Within r2SCAN meta-GGA, Ag3CuSi2Se6 (space group P1) (under 1 GPa) is found to have a lowest optical-branch frequency at the BZ center (negative for an imaginary mode) of 22.44 cm-1.

Al2In2PSb3 (space group Pmm2) was studied in PET-OMat-S (machine-learned potential), where its lowest optical-branch frequency at the BZ center (negative for an imaginary mode) equals 41.88 cm-1, its average κL at 300 K equals 10.11 W m⁻¹ K⁻¹ and its orientation-averaged phonon thermal conductivity at 300 K for isotopically pure material equals 10.17 W m⁻¹ K⁻¹.